DFT results

formula & space group & case & measured & method & remark & result \\
\hline
Ti$_2$V$_3$S$_4$Se$_6$ & P3m1 & - & - & rVV10 & - & bulk modulus B 39 GPa \\
Cd3ZnS3Te & R3m & - & - & Stillinger-Weber (force field) & - & average volume per atom 25.6 A^3/atom \\
Nb2S & P4/nmm & +1% uniaxial strain along [110] & - & LDA & - & average volume per atom 16.2 A^3/atom \\
ZrO2 & P42/nmc & - & thermal conductivity 2.3 W/(m K) (TZP ceramic), thermal conductivity 3 W/(m K) (tetragonal (Y-TZP), ceramic, yttria-stabilised) & PET-OMat-S+D3(BJ) (machine-learned potential) & - & average lattice thermal conductivity at room temperature 5.007 W/m·K; basal-plane (⊥ c) lattice thermal conductivity at room temperature 5.364 W/m·K; c-axis lattice thermal conductivity at room temperature 4.292 W/m·K; mean phonon thermal conductivity κ$_{ph}$ at room temperature, excluding phonon-isotope scattering 5.024 W/m·K \\
ScAgCuGa & F-43m & - & - & SevenNet-l3i5 (machine-learned potential) & - & bulk modulus B 97 GPa \\
GeGa$_2$O$_4$ & Ama2 & ε$_{biax}$ = +1% in the (010) plane & - & PBEsol & - & E(ε) − E(0) 1.213 meV atom⁻¹; avg. in-plane stress (+ = tension) 1.329 GPa \\
Pb3SiO8 & Immm & - & - & r2SCAN+rVV10 & - & formation energy per atom -1.38 eV atom⁻¹ \\
La$_2$Ir$_2$Ni & Immm & - & - & r2SCAN & - & formation energy per atom -0.62 eV atom⁻¹ \\
Hf$_2$GeN & P6$_3$/mmc & ε$_{biax}$ = +2.4% in the (0001) plane & - & PBEsol & - & theoretical bandgap energy 0.00 eV \\
Tl$_2$TeCl$_2$Br$_4$ & I4/m & - & - & LDA & - & average volume per atom 28.6 A^3/atom \\
InGaS2Se & Cmc21 & - & - & HSE06+D3(BJ) & without LO-TO splitting & highest Γ-point phonon frequency 401 cm^-1 \\
ordered Sc$_{0.4}$In$_{0.2}$Al$_{0.4}$N & R-3m & at a pressure of 4 GPa & - & PBEsol & - & theoretical smallest direct gap 1.629 eV \\
tungsten(IV) sulfide & P6$_3$mc & - & WS2 (P63/mmc): band gap 1.4 eV (bulk, indirect) & HSE06 & - & theoretical bandgap energy 0.00 eV \\
Tl$_3$TeBr & C2/m & ε$_{biax}$ = +1.5% in the (100) plane & - & SevenNet-l3i5 (machine-learned potential) & - & E(ε) − E(0) 0.527 meV atom⁻¹; avg. in-plane stress (+ = tension) 0.129 GPa \\
TiGeO$_4$ & Cmmm & +1.5% [001] uniaxial strain & - & r2SCAN & - & cell parameter a 6.350 Å; unit cell dimension b 6.402 Å; lattice constant c 2.946 Å; calculated density 5.117 g cm⁻³; average nearest-neighbor distance ⟨d$_{NN}$⟩ 1.914 Å; minimum distance from O to its nearest neighbors 1.905 Å \\
ordered Hg$_{0.5}$Zn$_{0.5}$Se$_{0.5}$Te$_{0.5}$ & I2$_1$2$_1$2$_1$ & at a pressure of 8 GPa & - & PBE0-1/3 & - & average volume per atom 25.5 A^3/atom \\
TiSi3C4 & Cm & - & - & r2SCAN+D3(BJ)-ATM & - & theoretical smallest direct gap 1.886 eV \\
In3BP3As & Cm & - & - & MACE-MPA-0 (machine-learned potential) & without LO-TO splitting & highest Γ-point phonon frequency 524 cm^-1 \\
ZrNiAgAl & P-3m1 & - & - & EAM (force field) & without LO-TO splitting & highest Γ-point phonon frequency 284 cm^-1 \\
Ta4CuNi2 & Cmmm & - & - & r2SCAN & - & average volume per atom 14.7 A^3/atom \\
ordered Mg$_{0.75}$Hg$_{0.25}$S$_{0.5}$Se$_{0.25}$Te$_{0.25}$ & Cm & - & - & HSE06 & - & alloy formation enthalpy from the Cm parent compounds Hg$_4$S$_2$SeTe and Mg$_4$S$_2$SeTe 28.40 meV atom⁻¹ \\
Ca$_3$La$_3$As$_2$PS$_3$ & Cm & - & - & LDA & - & formation energy per atom -1.87 eV atom⁻¹ \\
Zr3MoCu2 & P4/mmm & - & - & PET-OMat-S (machine-learned potential) & - & lowest q = 0 optical phonon frequency ν$_{opt}$ (minus sign if imaginary) 62.77 cm^-1 \\
PbGeSi$_6$ & Amm2 & - & - & HSE06 & doubtful: it includes the strain energy of another functional's geometry & formation energy per atom 0.18 eV atom⁻¹ \\
HfTi$_2$C & Cmmm & - & - & MACE-MPA-0 (machine-learned potential) & - & lowest q = 0 optical phonon frequency ν$_{opt}$ (minus sign if imaginary) 95.09 cm^-1 \\
VFe$_2$Cu & I-4m2 & - & - & MACE-MPA-0 (machine-learned potential) & - & C$_{11}$ 138.5 GPa; C$_{12}$ 152.6 GPa; C$_{13}$ 110.8 GPa; C$_{33}$ 160.5 GPa; C$_{44}$ 85.94 GPa \\
Pt6AgSb & Fm-3m & - & - & r2SCAN & - & average volume per atom 16.1 A^3/atom \\
TaTiW$_2$ & Fm-3m & - & - & PBEsol & - & Debye temperature from elastic constants 282.6 K \\
ZrHf2C2 & Immm & - & - & PET-MAD-S 1.6 (machine-learned potential) & without LO-TO splitting & highest Γ-point phonon frequency 583 cm^-1 \\
Cs$_2$PbCl$_2$At$_2$ & I4/mmm & +2% [110] uniaxial strain & - & PET-MAD-S 1.6 (machine-learned potential) & - & average volume per atom 46.2 A^3/atom \\
NbMoPd & P4/nmm & - & - & PBEsol & - & DOS near E$_F$ (about ±0.2 eV) 0.683 states/eV per atom; modulus of rigidity (Hill average) 75.62 GPa; isotropic Young's modulus in the Voigt–Reuss–Hill (VRH) scheme 204.4 GPa; C$_{11}$ 319.2 GPa; C$_{12}$ 203.4 GPa; C$_{13}$ 175.2 GPa \\
ScTaB$_4$ & P6/mmm & lattice parameters set to ScVB$_4$ values & - & HSE06 & - & DOS near E$_F$ (about ±0.2 eV) 0.114 states/eV per atom \\